Pb4CdS5 [I4] was studied in r2SCAN, where its hole effective mass (harmonic mean over directions) equals 0.366 m₀.
VPt2Ni2 [C2/m, no. 12] was studied in WC, where its calculated band gap equals 0.0 eV.
Within HSE12, CrRh [P4/mmm] is found to have a bulk modulus B0 of 302 GPa.
Within r2SCAN, KAgBr2 [P4/nmm, no. 129] (remark: without LO-TO splitting) is found to have a highest optical phonon frequency at Γ of 168 cm-1.
CaLiAuAl [Cmc2_1, no. 36] was studied in PET-OMat-S (machine-learned potential), where its Hill-averaged shear modulus GH equals 18.87 GPa, its modulus of elasticity (Hill average) equals 49.64 GPa, its Poisson's ratio from the Hill-averaged bulk and shear moduli equals 0.316, its speed of sound (longitudinal, polycrystalline) equals 3.646 km/s, its polycrystalline shear wave velocity equals 1.893 km/s and its θD^el equals 227.3 K.
Within r2SCAN, CsRbBr2F2 [I4mm, no. 107] (pressurized to 3 GPa) is found to have an εs of 7.
Within r2SCAN, AlPTeSe3 [P1, no. 1] is found to have a calculated density of 4.053 g/cm³, a mean NN distance of 2.298 Å, a unit cell dimension a of 5.967 Å, a lattice parameter b of 6.158 Å, a unit cell dimension c of 6.268 Å and a mean distance between the tellurium site and the 2 closest atoms of 2.544 Å.
Cd3SSe2 [P31m, no. 157] was studied in vdW-DF-cx, where its average volume per atom equals 28 Å³ per atom.
In3AlPN3 [P3m1] was studied in HSE06, where its calculated band gap equals 0.0 eV.
Sc2LaBiO6 [Cc, no. 9] was studied in MACE-MPA-0 (machine-learned potential), where its polycrystalline shear wave velocity equals 3.126 km/s and its θD^el equals 427.1 K.
Within MACE-MPA-0 (machine-learned potential), BaMg5P4 [P-3m1, no. 164] (uniaxial strain ∥ [1-100]: +2.25%) is found to have an average volume per atom of 22 Å³ per atom.
Within r2SCAN, In4CN2O [I-42m] (remark: metallic, and in good metals electrons carry most of the heat; the lattice part leaves out scattering by electrons, so may be too high) is found to have a wavenumber of the lowest-lying optical phonon at the Brillouin zone centre (negative if imaginary) of 109.8 cm-1, a mean phonon thermal conductivity κph at a temperature of 300 K of 49.27 W/m·K, a phonon thermal conductivity κph in the plane normal to c at 300 K of 50.15 W/m·K, a lattice thermal conductivity parallel to c (300 K) of 47.52 W/m·K and an average lattice thermal conductivity of the isotopically pure crystal at 300 K of 49.59 W/m·K.
BaCa4Cd [P4/mmm] (-3% biaxial strain in the (001) plane) was studied in r2SCAN, where its DOS within ~0.2 eV of EF equals 1.210 states/eV per atom and its average in-plane stress (σxx + σyy)/2 (tensile > 0) equals -0.488 GPa.
LaAuGa2 [R-3m, no. 166] (biaxial ε∥ = -3%, (0001) plane) was studied in PBEsol, where its wavenumber of the lowest-lying optical phonon at the Brillouin zone centre (negative if imaginary) equals 78.16 cm-1.
Within LDA+SOC, AuAg3 [P-6m2, no. 187] is found to have a DOS within ~0.2 eV of EF of 0.298 states/eV per atom and an average band velocity magnitude at EF of 12.17 10⁵ m/s.
Within HSE06, Na2LiRhCl6 [R3] (-0.8% uniaxial strain along [0001]) is found to have a calculated band gap of 3.7 eV.
TaNb2Mo5 [I4/mmm, no. 139] was studied in PBEsol (remark: without LO-TO splitting), where its highest optical phonon frequency at Γ equals 264 cm-1.
Within r2SCAN+D3(BJ), ZrVS4 [Cm, no. 8] (with the lattice vectors of ZrMoS4) is found to have a DOS within ~0.2 eV of EF of 0.322 states/eV per atom, an electron spin polarization in an energy window around EF of 69.14 % and a maximum spin magnetic moment on a single atom of 1.045 μB.
Within PET-MAD-S 1.6 (machine-learned potential), V3Zn4 [P6/mmm, no. 191] is found to have a c11 of 135.3 GPa, a c12 of 116.8 GPa, a c13 of 60.99 GPa, a c33 of 230.3 GPa and a c44 of -7.80 GPa.
Ba2ZrNbO6 [Fm-3m] (at 4 GPa) was studied in r2SCAN, where its intrinsic resistivity at 300 K equals 15 micro-ohm cm.
HfNbC2 [R-3m, no. 166] (biaxial ε∥ = +3%, (11-20) plane) was studied in r2SCAN, where its lattice strain Δd/d0 of the (11-20) planes equals -1.443 %.
Within HSE06, Rb2MoO2S2 [C2/c, no. 15] is found to have a ΔHf of -1.6 eV atom⁻¹.
Within PBEsol, TaO (tantalum monoxide) [R-3m, no. 166] is found to have a wavenumber of the lowest-lying optical phonon at the Brillouin zone centre (negative if imaginary) of 170.9 cm-1.
Within PBEsol, La3ZnN [P4/mmm, no. 123] is found to have a DOS within ~0.2 eV of EF of 0.867 states/eV per atom, a Hill-averaged shear modulus GH of 32.34 GPa, a modulus of elasticity (Hill average) of 82.52 GPa, a c11 of 99.23 GPa, a c12 of 53.48 GPa and a c13 of 35.83 GPa.
Pt2Pd2Cd [Immm, no. 71] was studied in r2SCAN-L, where its DOS within ~0.2 eV of EF equals 1.063 states/eV per atom.
K2CdCl2Br2 [I4/mmm, no. 139] was studied in r2SCAN (remark: doubtful), where its hole effective mass (harmonic mean over directions) equals 1.700 m₀.
HfZr4S3Se7 [P3m1] (+3% uniaxial strain along [11-20], other dimensions held) was studied in r2SCAN+D3(BJ) (remark: without LO-TO splitting), where its highest optical phonon frequency at Γ equals 313 cm-1.
Within r2SCAN+rVV10, Rb2MnI4 [I4/mmm] (-2.25% biaxial strain in the (001) plane, other dimensions held) is found to have a maximum spin magnetic moment on a single atom of 4.551 μB.
Within PBEsol, TiAl5Mo3Ni3 [Cmm2, no. 35] is found to have a DOS within ~0.4 eV of EF of 0.668 states/eV per atom and a maximum zone-centre vibrational frequency of the computational cell of 349.3 cm-1.
Within HISS, Pb3SnSe3S [Cm] is found to have an E_mix (ref. Pb3SnS4 and Pb3SnSe4, both C2/m) of 3.732 meV per atom.
Within LDA, fluorite-type PtSn2 [Fm-3m, no. 225] (remark: without LO-TO splitting) is found to have a highest optical phonon frequency at Γ of 148 cm-1.
Within PBEsol, RhNi2Mg3 [P4/mmm, no. 123] is found to have an average volume per atom of 14 Å³ per atom.